First-principles data

HSE06 hybrid DFT predicts that Pt2CoIn (P4/mmm) has a K0 of 179 GPa.
DFT (PBEsol) gives CuNbF6 (Fm-3m, no. 225) a K0 of 52 GPa.